* rutile titanium dioxide, Ru_Ti, charge -1, spin 1/2, about D2h symmetry, nucleus: Ti with 6 O at 1.94 to 2.01 Å, 3.57 Å from the atom with the most spin, mean of 4 alike: DD-PBE0 on HSE06 geometries (remark: hardly checked against measurements for such a metal) ⁴⁷Ti Fermi contact term a_iso 0.74 MHz, dipolar hyperfine constant T for ⁴⁷Ti (A∥ = a_iso + 2T) 0.20 MHz